At the RPBE on rescaled r²SCAN geometries level, cleavage fracture on a (111) plane decorated with Os_Al substitutional defects in Al (aluminum) [Fm-3m] (1 Os per 4 primitive in-plane unit cells (planar density 3.63 × 10¹⁴ cm⁻²), electrically neutral cell, fracture plane between layers initially 2.30 Å apart) (remark: not checked against measurements) shows a relaxed W_sep (total for the two surfaces) of 1.773 J/m².
At the r²SCAN+rVV10 on r²SCAN geometries level, cleavage fracture on a (0001) plane decorated with Si_Ru substitutional defects in Ru (ruthenium) [P6_3/mmc] (1 Si per 4 primitive in-plane unit cells (planar density 3.95 × 10¹⁴ cm⁻²), electrically neutral cell, fracture plane between layers initially 2.13 Å apart) (remark: not checked against measurements) shows a relaxed W_sep (total for the two surfaces) of 5.87 J/m².
According to r²SCAN on rescaled PBEsol geometries, cleavage through a sheet of S on Co sites in the (0001) plane of Co [P63/mmc] (4.78 S per nm² or 1 per 4 primitive cells of the plane, neutral cell, cut between atomic planes 1.98 Å apart) (remark: not checked against measurements) has a relaxed W_sep (total for the two surfaces) of 2.73 J/m².
According to r²SCAN+rVV10 on r²SCAN geometries, cleavage fracture on a (111) plane decorated with Pd_Cu substitutional defects in Cu (copper) [Fm-3m] (1 Pd per 4 primitive in-plane unit cells (planar density 4.52 × 10¹⁴ cm⁻²), electrically neutral cell, fracture plane between layers initially 2.06 Å apart) (remark: not checked against measurements) has a relaxed W_sep (total for the two surfaces) of 3.64 J/m².